Q: What does r2SCAN meta-GGA give for cubic TiRuAl2 (F-43m) (+2.25% biaxial strain in the (111) plane)?
A: The me* is 0.38 mₑ.

Q: What does r²SCAN+SOC give for NaBe4As3 (P4/mmm) (remark: doubtful: it includes the strain energy of another functional's geometry)?
A: The E_f is -0.30 eV per atom.

Q: What does DFT (PBEsol) give for Mn2FeNi2CoAl2 (P-4m2)?
A: The frequency of the lowest Γ-point optical mode (negative values denote imaginary frequencies) is 138.6 cm^-1.

Task: estimate the DFT (PBEsol) result for rhombohedral Sc3Ti2N4 (R-3m) (remark: without LO-TO splitting).
Answer: highest optical phonon frequency at Γ 618 cm^-1

Task: estimate the r2SCAN meta-GGA result for trigonal Rh4NiFe5 (P3m1).
Answer: volumetric mass density 9.698 g/cc, average nearest-neighbor distance 2.577 angstrom, lattice constant a 2.646 angstrom, unit cell dimension c 21.17 angstrom and mean Fe-site bond distance (CN = 12) 2.620 angstrom

Q: What does HSE06 hybrid DFT give for hexagonal Mo2GaC (P-6m2) (+2.25% shear strain between [1-100] and [11-20])?
A: The avg. Fermi velocity vF is 5.300 10⁵ m/s.

Task: estimate the r2SCAN meta-GGA result for cubic Sr3PbO4 (Pm-3m).
Answer: computed minimum direct energy gap 1.849 eV

Task: estimate the HISS result for orthorhombic TiZr2Ru4Ge2Si2 (Immm).
Answer: N(E) within ~0.4 eV of EF 0.336 states/eV per atom

Task: estimate the r2SCAN meta-GGA result for tetragonal VMnAl2 (P4/mmm) (+3% biaxial strain in the (001) plane, other dimensions held) (remark: doubtful).
Answer: avg. Fermi velocity vF 3.259 10⁵ m/s, orbital contribution to the magnetic moment of the most magnetic element 0.018 Bohr magnetons, E_strained − E_unstrained 22.17 meV/atom and half-trace of the in-plane stress tensor (compression negative) 7.770 GPa

Task: estimate the DFT (PBEsol) result for orthorhombic YGe2 (Cmcm).
Answer: mean atomic volume 20.6 Å³ per atom

Task: estimate the PET-OMat-S (machine-learned potential) result for Ni2AuZn (I4/mmm).
Answer: G_VRH 46.57 GPa, Hill Young's modulus EH 127.0 GPa, elastic constant C11 207.7 GPa, elastic constant C12 111.5 GPa, elastic constant C13 143.9 GPa and elastic constant C33 180.6 GPa

Task: estimate the rVV10 result for monoclinic WVTe4 (Cm).
Answer: N(E) within ~0.2 eV of EF 0.479 states/eV per atom

Task: estimate the DFT (PBEsol) result for cubic BeZn3Se4 (P-43m) (-3% uniaxial strain along [001]).
Answer: mean atomic volume 20.8 Å³ per atom

Q: What does LAK give for tetragonal Pb3Zn2S5 (I-4m2)?
A: The mean atomic volume is 29.2 Å³ per atom.

Q: What does MS1 give for tetragonal Hf3B2 (P4/mbm)?
A: The E_f is -0.42 eV per atom.

Q: What does ωB97X give for trigonal Sn3Br4I2 (P-3m1)?
A: The computed energy band gap is 6.49 eV.